DFT (r2SCAN) predicts that Ir<sub>2</sub>HfGa [I4/mmm, #139] has a λ<sub>dip</sub> (reflectance) of 540 nm and a reflectance at the dip of 43 %.
r2SCAN+rVV10 shifted to the HSE06 gap predicts that Rb<sub>2</sub>K<sub>2</sub>HgAs<sub>2</sub> [R-3m, #166] has a refractive index at 589 nm (E ⊥ c) of 2.48 and a refractive index n in the crystallographic c direction at λ = 589 nm of 3.75.
r2SCAN+U+rVV10 gives TlSrMnCl<sub>6</sub> [P-3, #147] a heat of formation of -1.74 eV per atom.
r2SCAN+U shifted to the HSE06 gap gives CaWF5 [P21/c] a refractive index n (λ → ∞) of 1.53, an ion-clamped dielectric constant of 2.34, an optical constant n at 589 nm of 1.54, a long-wavelength birefringence of 0.005, a birefringence value (Δn) at λ = 589 nm of 0.004 and an Abbe number (ν<sub>d</sub>) of 57.
DFT (r2SCAN) predicts that V<sub>5</sub>CoPt<sub>4</sub> [P4/mmm, #123] has a heat of formation of -0.52 eV per atom.
r2SCAN+rVV10 gives Y8BTe3Se3 [R-3m] an ε″ (interband, 3 eV) of 4.8 and an ε″ (interband, 5 eV) of 6.9.
DFT (r2SCAN) predicts that Ba<sub>2</sub>Pd<sub>6</sub>As<sub>3</sub> [P-62m, #189] has a lightness in the CIE L*a*b* color space of 74, an a* value of 4, a CIE b* of -3 and a C* of 5.
DFT (r2SCAN) predicts that LaNi<sub>4</sub>Pd [Cmmm, #65] has a 5d-projected local density of states at the Fermi level per eV per lanthanum atom of 0.26, a 4f-projected local density of states at the Fermi level per eV per lanthanum atom of 0.043, a 3d-projected local density of states at the Fermi level per eV per nickel atom of 0.86 and a 4d-projected local density of states at the Fermi level per eV per palladium atom of 0.24.
r2SCAN+U predicts that Cu<sub>2</sub>NiO<sub>4</sub> [C2/m, #12] has an atomic volume of 10.8 A^3/atom.
DFT (r2SCAN) gives W<sub>3</sub>Cr<sub>2</sub> [P4/mmm, #123] a R at λ = 450 nm of 58 %, a R at λ = 550 nm of 57 %, a R at λ = 633 nm of 56 % and a R at λ = 650 nm of 56 %.
DFT (r2SCAN) gives La<sub>3</sub>Co<sub>4</sub>Ge<sub>4</sub> [C2/m, #12] a maximum sphere-projected spin moment of 1.58 Bohr magnetons.
DFT (r2SCAN) predicts that Pd<sub>3</sub>Au<sub>2</sub>Ge [Cmmm, #65] has a Ge 4p orbital occupancy per atom of 2.7 and an occupied Ge 4p band centre relative to E<sub>F</sub> of -4.62 eV.